DFT results

| formula | case | theory | remark | quadrupole coupling C_Q of ⁷¹Ga [MHz] | field-gradient asymmetry η |
|---|---|---|---|---|---|
| low-density amorphous InGaZnO₄ (5.53 g/cm³) | Ga atom (bonded to 4 O; 2.74 Å from the defect) at interstitial H (charge -1; as a hydroxyl; nearest metals Ga at 2.6 Å, Ga at 2.7 Å, Zn at 2.8 Å, In at 2.9 Å and In at 3.0 Å) | DFT (r2SCAN) | such values missed their lab check; a learned potential made the glass; metals trap two of the electrons, and in HSE06 such forms are almost never as stable as charge +1; includes a lasting rearrangement of the glass | 14.7 | 0.38 |